Computed values

- YNiAl$_{4}$Ge$_{2}$ in R$\bar{3}$m, rhombohedral, pair: Al Ge: PET-OMATPES, in a cluster expansion on structures that the potential relaxed and DFT didn't (remark: or higher) order–disorder T$_{c}$ (MLIP cluster expansion) 4000 K, onset temperature of the fully disordered phase (ML-potential cluster expansion) 4000 K
- L12 Zr$_{3}$Al: PET-MAD, in a cluster expansion on structures that the potential relaxed and DFT didn't order–disorder T$_{c}$ (MLIP cluster expansion) 3400 K, onset temperature of the fully disordered phase (ML-potential cluster expansion) 3460 K, cluster-expansion antisite content at 1000 K based on a machine-learning force field 0.0 %, ordering energy from an MLIP-based cluster expansion 169 meV/atom
- Sc$_{3}$Ga in P6$_{3}$/mmc, hexagonal: PET-OMATPES, in a cluster expansion on structures that the potential relaxed and DFT didn't order–disorder T$_{c}$ (MLIP cluster expansion) 2640 K, onset temperature of the fully disordered phase (ML-potential cluster expansion) 2860 K, cluster-expansion antisite content at 1000 K based on a machine-learning force field 0.0 %, ordering energy from an MLIP-based cluster expansion 144 meV/atom